Computed values

Task: estimate the r2SCAN+rVV10 result for ZnC in #164.
Answer: Vzz(Zn) 10.1 ×10²¹ V/m², ηQ(Zn) 0.00, abs(CQ) for Zn 29.7 MHz, highest-frequency Zn NQR line 8.91 MHz, Vzz(C) 2.40 ×10²¹ V/m² and ηQ(C) 0.00

Q: What does r2SCAN+rVV10 give for CmS2Br2 in #12?
A: The calculated band gap is 1.54 eV.

Task: estimate the r2SCAN+U result for K3Na3CoF8 in R-3m.
Answer: net magnetization 0.20 μB per atom

Q: What does DFT (r2SCAN) give for delta-tantalum mononitride?
A: The D(EF) is 0.37 per eV per atom.